Compound, Symmetry, Functional, Result
triclinic Hg₆SeS₅, P1, r2SCAN+D3(BJ), maximum phonon frequency at Γ (simulation cell) 348.4 cm-1; formation energy referenced to the P3221 phases of HgSe and HgS 2.964 meV atom⁻¹
Na4BrCl3, Amm2, PBEsol, maximum phonon frequency at Γ (simulation cell) 208.9 cm-1
WNi3Mg2, P4/mmm, MACE-MPA-0 (machine-learned potential), maximum phonon frequency at Γ (simulation cell) 310.1 cm-1
monoclinic Sr₃Ra₃SO₅, Cm, PBEsol, maximum phonon frequency at Γ (simulation cell) 378.1 cm-1; formation energy referenced to the R3̄m phases of RaSrS₂ and RaSrO₂ 48.37 meV atom⁻¹
Sr9P5N, Cm, r2SCAN, maximum phonon frequency at Γ (simulation cell) 329.2 cm-1
tetragonal Mg₅SrN₂Sb₂, I4/mmm, LDA, maximum phonon frequency at Γ (simulation cell) 499.5 cm-1
Pt2Mg3In, Pn-3m, r2SCAN, maximum phonon frequency at Γ (simulation cell) 283.7 cm-1
triclinic Si₃GeO₈, P1, HSE06, maximum phonon frequency at Γ (simulation cell) 1192 cm-1; formation energy referenced to the Ama2 phases of GeO₂ and SiO₂ 5.829 meV atom⁻¹
tetragonal Li₂ZnBr₄ (lithium zinc bromide), I4̄, r2SCAN, maximum phonon frequency at Γ (simulation cell) 328.8 cm-1
InNiSe2, P-6m2, PBEsol, maximum phonon frequency at Γ (simulation cell) 208.4 cm-1
hexagonal LaZnGe (lanthanum zinc germanide), P6̄m2, PET-OMAD-S (machine-learned potential), maximum phonon frequency at Γ (simulation cell) 241.1 cm-1
rhombohedral YTlSe₂ (yttrium thallium selenide), R3̄m, r2SCAN, maximum phonon frequency at Γ (simulation cell) 197.6 cm-1